First-principles data

Within DFT-HSE06, BaTiF$_6$ [Cmme, no. 67] (on the lattice of BaZrF6) (remark: without LO-TO splitting) is found to have a highest zone-center phonon of 552 cm-1.
Cu5Pb [R32] was studied in DFT-PBEsol (remark: without LO-TO splitting), where its highest zone-center phonon equals 213 cm-1.
Within DFT-PBEsol, ordered In$_{0.4}$Ga$_{0.4}$Al$_{0.2}$As$_{0.4}$Sb$_{0.6}$ [Cm, no. 8] is found to have a volume of 28.3 Å³/atom.
Within CAM-B3LYP, CsSnGaF6 [P1] (-1.2% uniaxial strain along [001]) (remark: doubtful: this method may have relaxed the cell to another structure than the given one; without LO-TO splitting) is found to have a highest zone-center phonon of 575 cm-1.
Within r2SCAN+D3(BJ), MgCd4Te3S2 [Cm] is found to have an electron effective mass of 0.14 m_e.
CsSnFBr$_2$ [P2$_1$/m, no. 11] was studied in MACE-MPA-0 (machine-learned potential), where its volume equals 33.4 Å³/atom.
HfAuCu4 [F-43m] (at 4 GPa) was studied in DFT-HSE06 (remark: without LO-TO splitting), where its highest zone-center phonon equals 342 cm-1.
Sn$_2$Bi$_2$Te$_2$S$_3$ [Cm, no. 8] was studied in DFT-HSE06 (remark: doubtful: it includes the strain energy of another functional's geometry), where its energy of mixing from Sn2Bi2Te5 and Sn2Bi2S5 in the Cm structure equals 32.01 meV/atom.
Within DFT-r2SCAN, Mo$_3$Ru$_2$Ni [P$\bar{6}$m2, no. 187] is found to have a lattice constant a of 2.734 Å, a lattice constant c of 13.07 Å, a density of 10.77 g/cm³ and a mean distance to the nearest neighbour of 2.671 Å.
Within r2SCAN+rVV10, Li$_2$ReCl$_6$ [R$\bar{3}$, no. 148] is found to have a magnetic moment of 0.33 μB/atom.
Within DSH, Rb2MgZnF6 [Fm-3m] is found to have a calculated smallest direct gap of 11.94 eV.
Mg$_6$SiAl [P4/mmm, no. 123] was studied in mBEEF, where its formation energy equals 0.04 eV/atom.